Calculated properties

rVV10 predicts that the scandium tantalum oxide ScTaO4 in P2/m, No. 10 has a bulk modulus K of 69 GPa.